iridium (Fm-3m, no. 225), free-standing (111) slab, 0.89 nm thick,, 4-atomic-layer film with current flowing along [10-1] at 300 K by PBEsol on rescaled r2SCAN geometries (remark: not checked against measurements) -> ballistic conductance per unit width 19.0 G₀/nm, ballistic conductance per unit cross-sectional area 1.67 ×10¹⁵ S/m², ballistic conductance per area normalized to the bulk value 0.815, (σ/τ)/(σ/τ)_bulk at equal constant τ 0.647